Calculated properties

Formula, Case, Functional, Remark, 0/-1 trap level above the valence band edge of 4H-SiC [eV], -1/-2 trap level above the valence band edge of 4H-SiC [eV]
interstitial O atom close to the interface between SiO2 and 4H-SiC(1-100), "in a-SiO2, 4.7 Å from interface 2, nearest neighbours 1 O + 1 Si (q = 0) and 2 Si (q = -2)", HISS, one site in one model; the same calculation in HSE06 missed its lab check, 1.67, 1.73